With rev-vdW-DF2, we obtain for cyclo-CH(O)CHCHCH2CHCH adsorbed on Rh(100) a shortest bond from adsorbate O to surface Rh of 2.09 Å, a shortest bond from adsorbate C to surface Rh of 2.16 Å, a O-C bond length within the adsorbate of 1.45 Å and a longest C-C bond length within the adsorbate of 1.51 Å.